Computed values

Ni2Al3 (space group P-3m1, no. 164), bound N–vacancy pair, with the vacancy on the Al site,, lowest-energy Al site
functional: r2SCAN+rVV10 on rescaled r2SCAN geometries
remark: not checked against measurements; the lowest interstitial has a host atom off its site, which may take a high barrier to reach; in the undisturbed crystal it would dissolve less, bind to vacancies more strongly and perhaps move faster; includes the vacancy's move to another kind of site
log10 of the vacancies per host atom needed to trap half of the N (100 °C): -12.3
log10 of the vacancies per host atom needed to trap half of the N (400 °C): -6.6
log10 of the vacancies per host atom needed to trap half of the N (800 °C): -4.0

niobium(IV) carbide (space group Fm-3m, no. 225), bound N–vacancy pair, with the vacancy on the Nb site,
functional: RPBE on rescaled r2SCAN geometries
remark: not checked against measurements
log10 of the vacancies per host atom needed to trap half of the N (100 °C): -51.2
log10 of the vacancies per host atom needed to trap half of the N (400 °C): -28.5
log10 of the vacancies per host atom needed to trap half of the N (800 °C): -18.0